Q: What does r²SCAN+rVV10 give for a (110)-oriented film of CoAl (about 10 Å thick, with platinum in place of the outermost aluminum)?
A: The net magnetic moment is 0.64 μB/atom.

Task: estimate the DFT (PBE) result for the FeNi₆ (100) surface (space group C2/m, monoclinic) (thickness t = 4.1 Å).
Answer: net magnetic moment 1.02 μB/atom